a-InGaZnO₄ model prepared by cooling at 270 K/ps, In atom (neighbours O at 2.02, 2.10, 2.13, 2.14 and 2.40 Å; nearest metal Zn at 2.90 Å; 2.48 Å from the defect) at an O vacancy (charge +1; the missing O was bonded to 2 In and 1 Zn; nearest metals Zn at 1.9 Å, In at 2.2 Å, In at 2.5 Å, Zn at 2.8 Å and Zn at 3.1 Å) by LAK on r2SCAN geometries (remark: not checked against measurements; a learned potential made the glass; the isotropic part lacks core polarization; this form is never the stable one in HSE06) -> Fermi contact term for ¹¹⁵In 32.7 MHz, smallest-magnitude eigenvalue of the In-115 hyperfine matrix 31.2 MHz, ¹¹⁵In HFCC (intermediate-magnitude principal component) 32.5 MHz, ¹¹⁵In A-tensor principal value (largest by absolute value) 34.4 MHz